Simulation summary

Q: What does r²SCAN on HSE06 geometries give for Li on Mg's site in MgO (Fm-3m) (charge 0, spin 1/2, about C4v symmetry) (remark: HSE06, which gave the structure, may spread the hole too far)?
A: The net spin magnetization summed over all Li sites is 0.00 electrons, the net spin magnetization summed over all Mg sites is -0.03 electrons and the net spin magnetization summed over all O sites is 1.03 electrons.